First-principles data

NaGeBr$_{3}$ [R3c] by r2SCAN+rVV10, for one domain at 0 K => magnitude of the longitudinal piezoelectric coefficient d$_{33}$ along c 37.5 pC/N